Computed values

tetragonal TiAlN$_2$ (I4$_1$/amd, #141), Fe substitutional on N (Fe$_{\mathrm{N}}$), chemically ordered alloy / r²SCAN / Bader charge of Fe -1.71 e / magnetic moment of Fe 0 μB / relaxation volume 10.6 Å³ / shortest Fe-Ti distance 2.08 Å / shortest Fe-Al distance 2.12 Å / shortest Fe-N distance 2.30 Å
Zn-O bond cleavage in Zn(OH)(H$_2$O)$_2$-OZn(OH)(H$_2$O)$_2$ (a cluster model for In, Ga, Zn or Sn oxides such as IGZO or ITO) by aqueous H$_3$PO$_4$, 3 additional explicit H₂O, etchant at 1 mol L⁻¹, path starting with binding of the new group at the metal center / PBE0-D3(BJ)/SMD//B3LYP-D4 (remark: this method missed its lab check; the change with temperature is unreliable; the metal has fewer neighbors than in many solids, so may react far more easily than its film; the metal may hold too few waters; ωB97M-V's barriers on metals are below measured ones; forms with a further bridge, which can be much lower, were left out) / log10 of the Eyring rate per bond in s⁻¹ (80 °C, 1 mol/L of etchant) 8.5 / log10 of the Eyring rate per bond in s⁻¹ (160 °C, 1 mol/L of etchant) 9.4
a-In–Ga–Zn–O with cation ratio In:Ga:Zn = 1:2:1, O atom (bonded to 3 Ga; 3.81 Å from the defect) at interstitial H (charge +1; as a hydroxyl; nearest metals Ga at 2.4 Å, Ga at 2.4 Å, Zn at 2.6 Å, Zn at 2.7 Å and In at 2.8 Å) / r²SCAN (remark: not checked against measurements; a learned potential made the glass; without the cell's charged background, about 0.2 eV higher per unit of positive charge; with the core hole its sign may differ) / initial-state O 1s binding-energy shift (relative to its element's mean in the defect-free film) 0.53 eV / initial-state O 1s binding-energy shift (relative to the same atom without the defect) 0.25 eV
bare, unpassivated (100) TiN, surface Ti atom (bonded to H and 5 N, and to Si of the adsorbate; 0.1 Å below the adsorbate-free surface's top heavy atom) beside the adsorbed product of the step SiH4 → SiH3* + H*, areal coverage of 0.86 per square nanometer / r²SCAN ΔSCF on r²SCAN+rVV10 geometries (remark: its lab check passed, but had no case like this; the program warned about the relaxation's electronic state; its calibration, in a metal, may not carry over; the product may have lower forms) / core-level Ti 2p3/2 binding energy (from the Fermi level, calibrated to one measured line) 454.88 eV
reaction SiH$_2$I$_2$* → SiHI$_2$* + H* on Si-terminated CoSi$_2$(111) precovered with 3.4 (EtCp) per nm², in-plane cell area 1.49 nm² / harmonic transition-state theory on RPBE//rev-vdW-DF2 (remark: the layer has a lower arrangement that the search missed; the barrier may be too low, as DFT didn't follow the whole path; the reactant is unbound in this method, so this means little) / log10 of the forward rate constant in s⁻¹ (200 °C) -10.5 / log10 of the forward rate constant in s⁻¹ (300 °C) -6.4 / log10 of the forward rate constant in s⁻¹ (400 °C) -3.5
cubic In$_2$O$_3$, Mg substitutional on In adjacent to an In vacancy (Mg$_{\mathrm{In}}$–V$_{\mathrm{In}}$), most favourable atomic arrangement for each defect charge / r²SCAN (remark: the pair may not be bound; its two charges lie on unlike sites or axes; one charge would lose its carrier to a band; not checked against measurements) / transition level above valence band (-1/-3) 1.72 eV / pressure coefficient of the transition level's height above the valence band (-1/-3) 20 meV/GPa / pressure coefficient of the transition level's depth below the conduction band (-1/-3) 14 meV/GPa
the reaction Ru(CH2CHCH2)2(cod)* → Ru(CH2CHCH2)(CH2CHCH)(cod)* + H* on Ru(0001) precovered with 7.5 O per nm², 1.59 nm² cell, cod: 1,5-cyclooctadiene / harmonic transition-state theory on rev-vdW-DF2 (remark: this method missed its lab check on clean surfaces' barriers; may be too fast, as any rise to the separated fragments isn't counted) / log10 of the forward rate constant in s⁻¹ (200 °C) 6.8 / log10 of the forward rate constant in s⁻¹ (300 °C) 7.8 / log10 of the forward rate constant in s⁻¹ (400 °C) 8.6
amorphous In-Ga-O with In:Ga = 1:2, Ga atom (bonded to 5 O; 3.68 Å from the defect) at an O vacancy (charge 0; the missing O was bonded to 1 In and 2 Ga; nearest metals Ga at 1.5 Å, In at 1.5 Å, Ga at 2.5 Å, Ga at 3.3 Å and In at 3.4 Å) / r²SCAN (remark: such values missed their lab check; a learned potential made the glass) / quadrupole coupling C_Q of ⁷¹Ga 10.6 MHz / field-gradient asymmetry η 0.47
H$_3$O⁺-assisted cleavage of the Ga–O bond by HF in water for the GaCl$_2$(H$_2$O)-OGa(OH)$_2$(H$_2$O) cluster model of Ga$_2$O$_3$, microsolvated by 3 additional H2O, c(preassociated etchant) = 1 mol/L, entering ligand first adds to the metal center / r²SCAN-D4/SMD//B3LYP-D4 (remark: this method missed its lab check; includes the metal's uptake of water; the metal may hold too few waters; forms with a further bridge, which can be much lower, were left out) / Gibbs energy of the reactant complex relative to the separated reactants (25 °C) -52.9 kJ/mol / Gibbs energy of the first transition state relative to the separated reactants (Ga-F forms, 25 °C) -33.6 kJ/mol / Gibbs energy of the intermediate relative to the separated reactants (with the bond whole and a new group other than water on the metal, 25 °C) -46.0 kJ/mol / Gibbs energy of the product complex relative to the separated reactants (25 °C) -40.4 kJ/mol
gaseous ScCl2(NMe2), name: dichloro(dimethylamido)scandium / binary-encounter-Bethe (BEB) theory on G0W0 levels//ωB97X-D3(BJ) (remark: not checked against measurements) / electron-impact ionization rate coefficient (Maxwellian electrons, kT = 2 eV) 4.7e-16 m³/s / electron-impact ionization rate coefficient (Maxwellian electrons, kT = 3 eV) 4e-15 m³/s / electron-impact ionization rate coefficient (Maxwellian electrons, kT = 5 eV) 2.6e-14 m³/s / electron-impact ionization rate coefficient (Maxwellian electrons, kT = 10 eV) 1.4e-13 m³/s
(111) surface of germanium with every outermost atom terminated by a single hydrogen atom, etch step (*Ge)SiF3 + HF(g) + H2O(g) → *GeH + H2O(g) + SiF4(g) (HF breaking the last Si-Ge back bond, with H2O as the proton's relay), simulation cell of 1.25 nm² / r²SCAN+rVV10 (remark: not checked against measurements) / co-adsorption energy of both molecules before reaction (negative if bound) -0.86 eV
4H-SiC, B substitutional on Si adjacent to a Mg substitutional on Si (B$_{\mathrm{Si}}$–Mg$_{\mathrm{Si}}$), 4H polytype, charge -1, spin 1, on the quasi-cubic site of Si and the quasi-cubic site of Si, about C1 symmetry, nucleus: Si with 4 C at 1.88 to 1.90 Å, 1.88 Å from the atom with the most spin / HSE06 (remark: the ground state is unsure) / net spin on the atom (in its Voronoi cell) 0.006 electrons / net s spin on the atom (in its PAW sphere) -0.004 electrons / net p spin on the atom (in its PAW sphere) -0.006 electrons / net d spin on the atom (in its PAW sphere) 0.011 electrons